Calculated properties

Calculations on Ti at the Σ13 (510)[001] symmetric tilt grain boundary in fcc Al (solute on the Al site 3.3 Å away from the interface plane, boundary area of 1.22 nm² per solute atom) with r²SCAN (remark: this method missed its lab check; may depend on the cell's size) yield a segregation energy from a substitutional site in bulk Al (negative if bound) of -0.01 eV.